Calculated properties

[HSE03] VCuBr2F (P2/m): magnetic moment per atom = 0.0 Bohr magnetons per atom
[AM05] Ge7Si (R3), +1.5% shear strain between [0001] and [1-100]: calculated energy gap = 0.0 eV
[PBE] monoclinic La2Mn3Ir3Ge4 (P2/m), +1.5% biaxial strain parallel to (001), zero out-of-plane strain: magnetic moment per atom = 0.6 Bohr magnetons per atom
[PBEsol] trigonal TaSiC2 (P3m1), P3m1 ordering, 12% unlike pairs: near-Fermi-level density of states (DOS, window half-width ≈ 0.4 eV) = 0.225 states/eV per atom, energy relative to the ordered P63mc structure = -130.0 meV/atom
[HSE06] rhombohedral SiGe3 (R3m): calculated direct band gap = 1.049 eV
[CHGNet 0.3.0 (machine-learned potential)] MnFeNi2 (I-4m2), +2.4% biaxial strain in the (001) plane (remark: not the ground state; doubtful: it relaxed to a cell whose proportions differ from the given one's by over 8%): average volume per atom = 11 A^3/atom
[PBEsol] orthorhombic HfZrSe4 (Cmmm), at 4 gigapascals: near-Fermi-level density of states (DOS, window half-width ≈ 0.2 eV) = 0.091 states/eV per atom
[MACE-MPA-0 (machine-learned potential)] SrCaNb2O6 (P4/mmm): compression modulus = 181 GPa